Simulation summary

formula  symmetry  case  method  remark  surface energy [J/m2]  experiment
CoNi2  P-3m1  (0001) face, 6.0 Å film  DFT (PBEsol)  -  2.19  -
Au5In2  C2/c  (001) face, 3.8 Å film  DFT (PBEsol)  -  0.83  -
LaY5Sb6  C2/m  (010) face, 6.5 Å film  DFT (PBEsol)  -  1.24  -
BaAg4As2  P42/mnm  (001) face, 10.7 Å film  DFT (r2SCAN)  -  0.72  -
CaGaI3  C2/m  (110) surface, 19.4 Å film  LAK  doubtful: it includes the strain energy of another functional's geometry  0.20  -
GaAlSb2  Pmn21  (100) face, 4.3 Å film  DFT (r2SCAN)  -  0.47  -
monoclinic Y2O3  -  (001) face, 14.0 Å film  DFT (r2SCAN)  -  2.46  Y2O3 (monoclinic, C2/m): mean surface energy = 2.78 J/m² (surface enthalpy)
PtAuAg2  Pmm2  (110) face, 9.2 Å film  vdW-DF-cx  doubtful: it includes the strain energy of another functional's geometry  1.46  -
Zr2Sn  I4/mmm  (001) surface, 14.3 Å film  DFT (PBEsol)  -  2.43  -
BaBe2N2  I4/mcm  (101) face, 7.0 Å film  PET-MAD-S 1.6 (machine-learned potential)  -  1.12  -
VB3  R-3m  (11-20) face, 7.3 Å film  hybrid DFT (HSE06)  doubtful: it includes the strain energy of another functional's geometry  3.48  -
ZrNiCuSi2  I-4m2  (100) face, 7.4 Å film  SevenNet-l3i5 (machine-learned potential)  -  1.70  -
TiNb2Ru3  P-3m1  (10-10) face, 7.6 Å film  vdW-DF3-opt2  doubtful: it includes the strain energy of another functional's geometry  2.60  -
Au4Ag3  Immm  (110) surface, 11.7 Å film  PET-OMAD-S (machine-learned potential)  -  0.98  -
CaNiIn4  Cmcm  (110) surface, 8.5 Å film  hybrid DFT (HSE06)  doubtful: it includes the strain energy of another functional's geometry  0.90  -
ScHfIr2  I4/mmm  (100) face, 6.6 Å film  optB88-vdW  doubtful: it includes the strain energy of another functional's geometry  2.04  -
AlB2-type YB2  -  (10-11) face, 15.9 Å film  hybrid DFT (HSE06)  doubtful: it includes the strain energy of another functional's geometry  1.86  -
Tl3SeF  P21/m  (010) face, 4.2 Å film  DFT (PBEsol)  -  0.14  -
NbSiSb  P4/nmm  (100) face, 7.3 Å film  AM05  doubtful: it includes the strain energy of another functional's geometry  1.86  -
AuCu4  I4/m  (110) surface, 16.5 Å film  DFT (r2SCAN)  -  1.69  Cu0.8Au0.2 (alloy): mean surface energy = 1.16 J/m² (1123 K)
ZrFe4Si2  P42/mnm  (001) face, 3.7 Å film  PBEsol+SOC  doubtful: it includes the strain energy of another functional's geometry  2.63  -
MgZnO2  I41/amd  (001) surface, 4.3 Å film  DFT (r2SCAN)  -  0.94  -
Ba2LaAu  P4mm  (110) face, 11.1 Å film  HSEsol+SOC  doubtful: it includes the strain energy of another functional's geometry  0.46  -
Mg4Pt2InAl  P-6m2  (11-20) face, 4.5 Å film  HSEsol  doubtful: it includes the strain energy of another functional's geometry  1.12  -